Calculated properties

compound & space group & case & theory & remark & result & measured \\
\hline
C7Br5N & Pc & - & HSE06+D3 & - & calculated smallest direct gap 3.919 eV & - \\
CsCl-type CaO & - & at 6 GPa & DFT (r2SCAN) & - & calculated smallest direct gap 3.561 eV & CaO (phase not stated) at ambient pressure: smallest direct gap 6.88 eV (2 K, at X) \\
thortveitite-type In$_2$Ge$_2$O$_7$ & C2/m & +3% shear strain between [001] and [010] & hybrid DFT (HSE06) & - & calculated smallest direct gap 3.884 eV; hole eff. mass (directional harmonic avg.) 1.386 mₑ; strain energy 2.586 meV atom⁻¹; shear stress component 2.126 GPa & unstrained In2Ge2O7 (C2/m): band gap 4.43 eV \\
NaAgZnSnS4 & I-4 & - & hybrid DFT (HSE06) & - & calculated smallest direct gap 2.087 eV & - \\
double perovskite Ba$_{2}$MgO$_{6}$U & - & - & PBEsol+D4 & - & calculated smallest direct gap 2.126 eV & - \\
BaZrIrAl & F$\bar{4}$3m & - & hybrid DFT (HSE06) & - & calculated smallest direct gap 0.984 eV; hole eff. mass (directional harmonic avg.) 0.182 mₑ & - \\
CH7N7O4 & Pc & - & r²SCAN+D3(BJ)-ATM & - & calculated smallest direct gap 2.722 eV & - \\
CuC$_2$N$_3$ & Cmcm & +2% uniaxial strain along [001] & HSE06+D3 & - & calculated smallest direct gap 4.021 eV & - \\
C$_6$N$_6$O$_3$ & P2$_1$ & +0.75% biaxial strain in the (001) plane & r²SCANh & - & calculated smallest direct gap 3.764 eV & - \\
LaTaO$_4$ & Pbca & - & B3LYP & - & calculated smallest direct gap 4.293 eV & - \\
Zn3SeTe2 & C222 & - & hybrid DFT (HSE06) & - & calculated smallest direct gap 1.377 eV & - \\
InTaO4 & Cmcm & -2.4% biaxial strain in the (001) plane, other dimensions held & optB88-vdW & - & calculated smallest direct gap 3.104 eV & - \\
CdPbHg4Se2Te4 & C2 & - & GW (G0W0 from PBEsol) & - & calculated smallest direct gap 1.917 eV & - \\
ordered MgSi$_{0.5}$Ge$_{0.5}$O$_3$ & P1 & +0.75% uniaxial strain along [001] & HSE06@PBE & - & calculated smallest direct gap 2.554 eV & - \\
Na$_2$Sc$_2$As$_2$O & I4/mmm & +2.4% uniaxial strain along [001] & hybrid DFT (HSE06) & doubtful & calculated smallest direct gap 0.216 eV & - \\
LaF$_3$ & P6$_3$/mmc & - & PBEsol+D3(BJ) & - & calculated smallest direct gap 6.178 eV & LaF3 (P-3c1): band gap 10.0 eV (approximate value) \\
PbTiGe$_2$O$_7$ & C2 & - & vdW-DF-C09 & - & calculated smallest direct gap 2.476 eV & - \\
Cs3RhF6 & C2/m & - & optB88-vdW & - & calculated smallest direct gap 2.128 eV & - \\
ordered LiIn$_{0.5}$Al$_{0.5}$Se$_{0.75}$S$_{1.25}$ & P1 & +1% biaxial strain in the (100) plane, other dimensions held & hybrid DFT (HSE06) & - & calculated smallest direct gap 3.573 eV & - \\
Sr$_2$YBiO$_2$Te$_3$ & Cm & +2.4% biaxial strain in the (001) plane, other dimensions held & hybrid DFT (HSE06) & - & calculated smallest direct gap 2.556 eV; strain energy 6.812 meV atom⁻¹; average in-plane stress (tensile positive) 1.606 GPa & - \\
AgAsF4 & P4/mmm & - & RS-DDH & - & calculated smallest direct gap 4.352 eV; median optical excitation energy 10.18 eV & - \\
MgAg$_2$SnS$_4$ & I$\bar{4}$2m & - & hybrid DFT (HSE06) & - & calculated smallest direct gap 1.671 eV; hole eff. mass (directional harmonic avg.) 0.525 mₑ & - \\
CsTlLi$_2$Br$_4$ & I$\bar{4}$2m & - & HSEsol & - & calculated smallest direct gap 4.508 eV; hole eff. mass (directional harmonic avg.) 1.446 mₑ & - \\
Ba$_2$TiPbO$_6$ & P4/mmm & - & hybrid DFT (HSE06) & - & calculated smallest direct gap 1.539 eV & - \\